r²SCAN+rVV10 gives the band of the antisymmetric C-H stretch of CH3 bonded to C (8 modes per cell) at the reacting site after the step O-SiMe3* + [AlMe2(OiPr)]2 → O-Al2Me3(OiPr)2* + SiMe4 (earlier: SiMe3(NMe2) binds at O-H and loses NMe2 as HNMe2) on α-cristobalite SiO<sub>2</sub>(101) surface with 4.9 single silanol groups per nm² (simulation cell of 1.6 nm²) (remark: such values missed their lab check in r2SCAN+rVV10; the product may have lower forms) a harmonic wavenumber (intensity-weighted mean) of 3103 cm-1, an anharmonic wavenumber (Morse estimate) of 2975 cm-1 and a harmonic wavenumber with D in place of H of 2298 cm-1.
DFT-r2SCAN gives Ba on Hf's site next to Nb on Hf's site in monoclinic HfO2 [P21/c] (in its lowest form at each charge) (remark: the pair may not be bound; not checked against measurements) a transition level above valence band (-2/-3) of 4.28 eV, a pressure coefficient of the transition level's height above the valence band (-2/-3) of 27 meV/GPa and a pressure coefficient of the transition level's depth below the conduction band (-2/-3) of -21 meV/GPa.
r²SCAN with half a core hole gives an O atom (of a hydroxyl; neighbours In at 2.19 Å (which has 6 O), In at 2.23 Å (6 O), In at 2.40 Å (5 O); H at 0.980 Å; 0.98 Å from the defect) at interstitial H (charge +1; as a hydroxyl; nearest metals In at 2.6 Å, In at 2.6 Å, In at 2.9 Å, In at 3.2 Å and Ga at 3.4 Å) in amorphous In-Ga oxide (In:Ga = 2:1) (1 eV broadening, energy scale calibrated to ZnO's measured peak) (remark: such values missed their lab check; a learned potential made the glass) an onset of the O K-edge absorption (where the cross-section reaches 0.25 Mb) of 533.64 eV, a centroid of the O K-edge absorption (over 528 to 548 eV) of 539.65 eV, a peak energy of the O K-edge absorption (1st of 3 peaks) of 534.9 eV, a peak energy of the O K-edge absorption (2nd of 3 peaks) of 538.5 eV and a peak energy of the O K-edge absorption (3rd of 3 peaks) of 547.0 eV.
r²SCAN+rVV10 gives an S atom (in CH3S; bonded to C, and to 2 Zr of the surface; accepting an H bond from O) of reacted MeSH (split into CH3S (on Zr) and H (on O)) on clean monoclinic ZrO<sub>2</sub>(-111) slab (surface concentration Γ = 0.75 nm⁻²) (remark: other products may be lower) a bond length S-C of 1.82 Å, a shortest bond length S-Zr (to the surface) of 2.63 Å, a longest bond length S-Zr (to the surface) of 3.06 Å, a hydrogen-bond length from H to its acceptor (accepted from O) of 2.44 Å and a height above the adsorbate-free surface's top heavy atom of 0.9 Å.
DFT-HSE06 gives missing O atom near the interface of amorphous Al<sub>2</sub>O<sub>3</sub> with amorphous InGaZnO<sub>4</sub> (2.0 Å into the a-Al<sub>2</sub>O<sub>3</sub> from interface 1) (remark: one site in one model; one charge is only metastable; the defect moves or rebonds away from this site; a lower structure may be missing; this method missed its lab check) a transition level above valence band of amorphous InGaZnO4 (+2/+1) of 4.63 eV and a transition level above valence band of amorphous InGaZnO4 (+2/0) of 3.50 eV.
HSE06 on r²SCAN geometries gives InN:S (P6₃mc) with [S] = 8.9×10²⁰ cm⁻³ (2.78% of N sites) (periodic charge-neutral doping, pristine r2SCAN lattice constants, SOC not included) (remark: this method missed its lab check) a calculated change in the band gap (undoped host with as many electrons in jellium) of -0.088 eV, a rise of the absorption edge (undoped host with as many electrons in jellium) of 1.678 eV, an optical effective mass (undoped host with as many electrons in jellium) of 0.381 m_e and a unscreened plasma energy (undoped host with as many electrons in jellium) of 1.80 eV.
rev-vdW-DF2//r²SCAN+rVV10 gives the reaction Ga* + 3 F* + 2 Hacnac(g) → Ga vacancy + GaF(acnac)2(g) + 2 HF(g) (acnac = 4-iminopent-2-en-2-olate) at a top Ga atom (originally bonded to 5 F) on GaF3(01-12) at its fivefold site (2.01 nm² cell) (remark: r2SCAN+rVV10 missed its lab check on which materials etch) an overall reaction energy per atom removed of 2.77 eV.
PBEsol on HSE06 geometries predicts that Be on Si's site next to Ti on Si's site in 4H-SiC [P63mc] (4H polytype, charge 0, spin 1, on the hexagonal site of Si and the quasi-cubic site of Si, about Cs symmetry, nucleus: C with 3 Si at 1.86 to 1.87 Å and 1 Be at 2.05 Å, with the most spin, mean of 2 alike) has an isotropic ¹³C hyperfine coupling a of 17.9 MHz, an axial ¹³C hyperfine coupling b (A∥ = a + 2b) of 13.6 MHz and a net spin on the atom (in its Voronoi cell) of 0.323 electrons.
DFT-r2SCAN gives a Ga atom (bonded to 4 O; 3.32 Å from the defect) at an O vacancy (charge 0; the missing O was bonded to 1 In, 1 Ga and 2 Zn; nearest metals Ga at 1.6 Å, Zn at 1.7 Å, In at 2.1 Å, Zn at 2.6 Å and Ga at 3.3 Å) in a-In–Ga–Zn–O with cation ratio In:Ga:Zn = 1:1:4 (remark: such values missed their lab check; a learned potential made the glass) a quadrupole coupling C_Q of ⁷¹Ga of -12.0 MHz and a field-gradient asymmetry η of 0.67.
DFT-r2SCAN predicts that Ni at the Rh(111)/TiN(001) coincidence interface (substituting at the Rh site of greatest compression, areal density one solute per 1.00 nm², 16:11 cell matching, rotation angle 4.3°, TiN in-plane strains of 2.4% and -0.8%) (remark: not checked against measurements; an idealized interface, with no sites tried inside the TiN) has a segregation energy from a substitutional site in bulk Rh (negative if bound) of -0.15 eV.
r²SCAN+rVV10 predicts that a Cl atom (bonded to Si, and to Rh of the surface; one of 2 alike) of intact adsorbed SiMeCl3 on clean Rh(111) (surface concentration Γ = 1.01 nm⁻²) (remark: at best metastable, as a reacted form is lower) has a bond length Cl-Si of 2.07 Å, a bond length Cl-Rh (to the surface) of 2.61 Å and a height above the adsorbate-free surface's top heavy atom of 2.7 Å.
DFT-r2SCAN gives an Au<sub>C</sub> center in cubic diamond (C) (spin state with total moment 3 μB for defect charge 0 and 2 μB for defect charge -1) (remark: such energies were too low in their lab check) a vertical emission energy if radiative (electron capture at charge 0) of 1.20 eV, a vertical photoionization energy (electron release from charge -1) of 1.52 eV, a vertical emission energy if radiative (hole capture at charge -1) of 2.83 eV and a vertical photoionization energy (hole release from charge 0) of 3.16 eV.
DFT-r2SCAN gives Ti on Hf's site in HfZrO4 [Pc] (net spin 1 μB at charge +1 and 0 μB at charge 0) (remark: the same atoms are lower as another defect; one charge would lose its carrier to a band; the host also self-traps holes; such energies were too low in their lab check) a vertical photoionization energy (hole release from charge +1) of 1.04 eV.
r²SCAN+rVV10 predicts that Hf<sub>0.5</sub>Zr<sub>0.5</sub>O<sub>2</sub> (orthorhombic, Pca21, polar) with 1.56% of the anions replaced by Se (zero external stress, one Hf<sub>16</sub>Zr<sub>16</sub>O<sub>63</sub>Se SQS supercell, one domain, index 1 for the long axis and 3 for the polar axis, pointing along P relative to fluorite) (remark: not checked against measurements) has an elastic constant C11 of 386 GPa, an elastic constant C22 of 390 GPa, an elastic constant C33 of 376 GPa, an elastic constant C23 of 130 GPa, an elastic constant C13 of 115 GPa and an elastic constant C12 of 151 GPa.
ωB97X-D3(BJ) gives GeH<sub>2</sub>Cl<sub>2</sub> + SiH<sub>4</sub> → GeH<sub>3</sub>Cl + SiH<sub>3</sub>Cl (gas-phase ligand exchange) a reaction entropy at 298 K and 1 bar of 9.5 J/(mol K) and a zero-point contribution to the reaction enthalpy of 2.4 kJ/mol.
r²SCAN-D4/SMD//B3LYP-D4 gives the aqueous oxidation of the Zn-S bond of Zn(OH)(H2O)2-SH (a cluster model of ZnS) by Br2 (3 further explicit waters, etchant at 1 mol/L, multistep oxidation) (remark: this method missed its lab check; includes the metal's uptake of water; the metal may hold too few waters) a Gibbs energy of the product complex relative to the separated reactants (25 °C) of -122.6 kJ/mol.